Calculated properties

formula	symmetry	method	result
NaTlCdTe2	C2/m	r²SCAN+rVV10	occupied Te 5s band center relative to the valence band maximum -10.63 eV; Te 5p PDOS per atom integrated over occupied states 4.9; occupied Te 5p band center relative to the valence band maximum -1.88 eV
potassium actinium cadmium selenide (KAcCdSe₃)	#11	r²SCAN+rVV10	occupied Ac 5f band center relative to the valence band maximum -1.59 eV; Se 4p PDOS per atom integrated over occupied states 4.9; occupied Se 4p band center relative to the valence band maximum -1.16 eV
yttrium gold telluride (YAuTe₂)	#46	r²SCAN+rVV10	occupied Te 5p band center relative to the valence band maximum -2.50 eV
CsTiP₂S₈	#9	r²SCAN+rVV10	occupied S 3p band center relative to the valence band maximum -2.32 eV
Li3Y3TiTe8	R-3m	r²SCAN+rVV10	occupied Te 5p band center relative to the valence band maximum -2.22 eV
thallium terbium thulium selenide (Tl₃TbTm₂Se₆)	#12	r²SCAN+rVV10	occupied Se 4p band center relative to the valence band maximum -2.77 eV
Ba2SiTe5	Cm	r²SCAN+rVV10	occupied Te 5p band center relative to the valence band maximum -2.11 eV
ZnGe2Br6	C2/c	r²SCAN+rVV10	occupied Br 4p band center relative to the valence band maximum -2.40 eV
potassium sodium thallium phosphide (K₂NaTlP₂)	#72	r²SCAN+rVV10	occupied P 3p band center relative to the valence band maximum -1.26 eV
Tl2Y2PaS6	C2/m	r²SCAN+rVV10	occupied Pa 5f band center relative to the valence band maximum -1.32 eV; S 3p PDOS per atom integrated over occupied states 4.6; occupied S 3p band center relative to the valence band maximum -3.61 eV
thallium copper bromide (Tl₃CuBr₉)	#9	r²SCAN+U+rVV10	occupied Br 4p band center relative to the valence band maximum -1.74 eV
Ba3GdInS6	R-3c	r²SCAN+rVV10	occupied In 5s band center relative to the valence band maximum -5.96 eV; In 5p PDOS per atom integrated over occupied states 1.7; S 3p PDOS per atom integrated over occupied states 5.1; occupied S 3p band center relative to the valence band maximum -1.38 eV